Calculated properties

## HfV3Si2C2 (P3m1)
GGA-PBEsol results
calculated bandgap energy: 0.00 eV

## OsTlOCl4 (C2/m), +2% biaxial strain in the (100) plane
r²SCAN results
density of states within about 0.2 eV of the Fermi energy: 0.474 states/eV per atom

## Al5InAs3P3 (P3m1), ε_biax = -1% in the (0001) plane
PET-OMAD-S (machine-learned potential) results
lowest zone-centre optic mode frequency (negative when imaginary): 34.69 1/cm

## SnInAuPt3 (P3m1)
r²SCAN+SOC results
remark: doubtful: it includes the strain energy of another functional's geometry
E_f: -0.28 eV atom⁻¹

## HgSc4As4Se (R3m)
SevenNet-l3i5 (machine-learned potential) results
volume: 29.5 Å³/atom

## K2SrZn2S4 (C2/m)
MACE-MPA-0 (machine-learned potential) results
remark: without LO-TO splitting
highest phonon wavenumber at q = 0 (without LO–TO splitting): 292 1/cm

## Li5Na3Te4 (P-43m)
GGA-PBEsol results
volume: 26.1 Å³/atom

## NbCo2Si2 (I4/mmm), ε_biax = +1.6% in the (100) plane
HSE results
lowest zone-centre optic mode frequency (negative when imaginary): 141.3 1/cm

## ZrMoN (Pmn21)
BEEF-vdW results
density of states within about 0.2 eV of the Fermi energy: 0.584 states/eV per atom

## VPb2O4 (I4/mmm)
PET-OMat-S (machine-learned potential) results
remark: without LO-TO splitting
highest phonon wavenumber at q = 0 (without LO–TO splitting): 535 1/cm

## LiHg2GaTe4 (I-42m)
r²SCAN results
remark: without LO-TO splitting
highest phonon wavenumber at q = 0 (without LO–TO splitting): 300 1/cm

## Cu5Ge (R32)
DFT-LDA results
E_f: -0.03 eV atom⁻¹

## InAuO2 (P63/mmc)
LDA (VWN) results
density of states within about 0.2 eV of the Fermi energy: 0.167 states/eV per atom

## Mo2GeSi3 (C2), on the lattice of Ti2GeSi3
HSE03+SOC results
density of states within about 0.2 eV of the Fermi energy: 0.064 states/eV per atom

## In3CdRh2 (Fmmm)
mBEEF results
volume: 20.9 Å³/atom

## Ag2Cu3Ni (P-3m1), uniaxially strained by +2% along [0001], zero transverse strain
GGA-PBEsol results
lowest zone-centre optic mode frequency (negative when imaginary): 45.63 1/cm